Calculations on W replacing Nb (WNb) in rhombohedral ordered Ta$_{0.5}$Nb$_{0.5}$C (space group R$\bar{3}$m, no. 166) (1 in every 7 substituted) with WC (remark: doubtful: it includes the strain energy of another functional's geometry) yield a substitution energy of 1.6 eV.

With DFT-PBEsol, we obtain for Mg substituting for Al (next to 3 As and 1 P) in Al2PAs (space group R3m) (under +0.5% of biaxial strain in the (0001) plane ({111} on the underlying cubic axes), 1 in 14) a substitution energy of 1.1 eV.

Calculations on a Ga substitutional (GaLi) in trigonal Li (space group P$\bar{3}$m1, no. 164) (1 in every 72 substituted) with DFT-PBEsol yield a substitution energy of -0.7 eV.

With DFT-r2SCAN, we obtain for Ti substituting for Mo in LiMoC2 (space group R-3m) (1 in 7) (remark: doubtful: the cells may differ in a second way, such as a distortion that only some of them made, so their differences needn't come from the stated change) a substitution energy of -0.4 eV.

Calculations on C replacing N (CN) in zincblende BN (1 in every 27 substituted) with r2SCAN+D4 (remark: doubtful: it includes the strain energy of another functional's geometry) yield a substitution energy of 4.8 eV.

Calculations on Hg replacing In (HgIn) (next to 1 As and 3 Sb) in triclinic ordered In$_{0.5}$Al$_{0.25}$Ga$_{0.25}$Sb$_{0.75}$As$_{0.25}$ (space group P1, no. 1) (1 in every 8 substituted) with DFT-PBEsol yield a substitution energy of 0.7 eV.

Calculations on Sb replacing Pb (SbPb) (next to 5 S and 1 Te) in triclinic Pb7 S5 Te2 (space group P$\bar{1}$, no. 2) (1 in every 14 substituted) with DFT-PBEsol yield a substitution energy of 1.1 eV.

Calculations on Mn substituting for V in Nb4VC2N3 (space group P-6m2) (1 in 4) with TPSS (remark: doubtful: it includes the strain energy of another functional's geometry) yield a substitution energy of 0.6 eV.

With PET-OMAD-S (machine-learned potential), we obtain for Zn substituting for In in CuInSe2 (space group P-4m2) (1 in 8) a substitution energy of -0.1 eV.

Calculations on Zn replacing Ga (ZnGa) in trigonal Cu2 Ga1 O4 Sc1 (space group P$\bar{3}$m1, no. 164) (1 in every 4 substituted) with DFT-PBEsol yield a substitution energy of 1.7 eV.

Calculations on Fe replacing Al (FeAl) (site 4 of 4) in rhombohedral ordered AlP$_{0.75}$Sb$_{0.25}$ (space group R3m, no. 160) (1 in every 16 substituted) with rVV10 (remark: doubtful: it includes the strain energy of another functional's geometry) yield a substitution energy of 2.0 eV.

With DFT-PBEsol, we obtain for W replacing Ta (WTa) in orthorhombic Cu1 S3 Ta1 (space group Pnma, no. 62) (1 in every 8 substituted) a substitution energy of 1.8 eV.

Calculations on Fe replacing Mn (FeMn) in rhombohedral Mn1 S1 (space group R$\bar{3}$m, no. 166) (1 in every 14 substituted) with DFT (LDA) (remark: doubtful: it includes the strain energy of another functional's geometry) yield a substitution energy of 0.5 eV.

With DFT (LDA), we obtain for Cl replacing S (ClS) in monoclinic Pd1 Pt1 S1 Se3 (space group P2$_{1}$, no. 4) (1 in every 4 substituted) (remark: doubtful: it includes the strain energy of another functional's geometry) a substitution energy of -0.3 eV.

With DFT-PBE, we obtain for Sb substituting for Sn (next to 6 S) in Sn4S7Se (space group R3m) (1 in 8) a substitution energy of 1.0 eV.

Calculations on Sc substituting for Zr (4-fold site) in Zr3GeO8 (space group I-42m) (1 in 6) with PET-OMat-S (machine-learned potential) yield a substitution energy of 2.4 eV.

Calculations on Mo replacing Zr (MoZr) in orthorhombic Te5 Zr1 (space group Cmcm, no. 63) (1 in every 6 substituted) with vdW-DF-cx (remark: doubtful: it includes the strain energy of another functional's geometry) yield a substitution energy of 3.4 eV.

With PET-MAD-S 1.6 (machine-learned potential), we obtain for In replacing Si (InSi) in Mn5Si3-type Y$_{5}$Si$_{3}$ (1 in every 12 substituted) a substitution energy of 0.8 eV.

With DFT-r2SCAN, we obtain for Ta substituting for Ti (site 2 of 2) in HfZrTi2O8 (space group P2) (1 in 4) (remark: doubtful) a substitution energy of 1.4 eV.

With DFT-PBEsol, we obtain for As replacing Si (AsSi) (5-fold site) in tetragonal Ir1 La1 Si3 (space group I4mm, no. 107) (1 in every 15 substituted) a substitution energy of 0.0 eV.

With DFT-PBEsol, we obtain for Ta substituting for Nb (6-fold site) in Nb3B2 (space group P4/mbm) (1 in 18) a substitution energy of 0.0 eV.

Calculations on C replacing N (CN) (site 3 of 16) in triclinic ordered Si$_{2.25}$Ge$_{0.75}$N$_{4}$ (space group P1, no. 1) (1 in every 16 substituted) with DFT-PBE (remark: doubtful: it includes the strain energy of another functional's geometry) yield a substitution energy of 3.5 eV.

With PET-OMat-S (machine-learned potential), we obtain for Sn replacing In (SnIn) in rhombohedral B1 In1 P2 (space group R3m, no. 160) (1 in every 7 substituted) a substitution energy of 0.3 eV.

Calculations on Sb substituting for Pb in TaPbS2 (space group P63/mmc) (1 in 8) with PET-OMAD-S (machine-learned potential) yield a substitution energy of 0.3 eV.